The reaction GeH4(g) → GeH3* + H* (dissociative adsorption) at the two atoms of one dimer (bare Ge and bare Ge) on clean 2×1 surface of pseudomorphic Si₀.₅Ge₀.₅(001) with the Si in-plane lattice parameter (in-plane strain −2.0%) (slab model with a 2.36 nm² lateral cell) was studied in r2SCAN+rVV10 (remark: one random arrangement of the alloy), where its formed Ge-Ge bond length in the final state (FS) equals 2.41 Å and its formed H-Ge bond length in the final state (FS) equals 1.54 Å. Within r2SCAN+rVV10, the reaction Ge2H6(g) → Ge2H5* + H* (dissociative adsorption) at two bonded surface atoms (bare Ge and bare Ge) on otherwise H-covered Ge(110) (1.36 nm² cell) is found to have a formed Ge-Ge bond length in the final state (FS) of 2.44 Å and a formed H-Ge bond length in the final state (FS) of 1.54 Å.